DFT results

According to harmonic transition-state theory on RPBE//rev-vdW-DF2, MoOCl4* + AlH3* → AlH3Cl* + MoOCl3* on Mo(110) (remark: a bond is so stretched that an adsorbate may be little more than its pieces; the barrier may be far too high, as the path may not begin at the reactant's lowest pose; only an estimate, as no saddle converged) has a log₁₀(k_−1/s⁻¹), reverse step, per site with θ = 1 for each reacting adsorbate, T = 300 °C of -0.9.